First-principles data

With r2SCAN meta-GGA, we obtain for the (100) surface of CrFe3Ir4 (space group I4/mmm) (7.5 Å film) (remark: doubtful: it includes the strain energy of another functional's geometry) a surface energy of 3.0 J/m2.
Calculations on the (100) surface of Ca2SnO4 (space group Pbam) (14.3 Å film) with DFT-LDA (remark: doubtful: it includes the strain energy of another functional's geometry) yield a surface energy of 1.7 J/m2.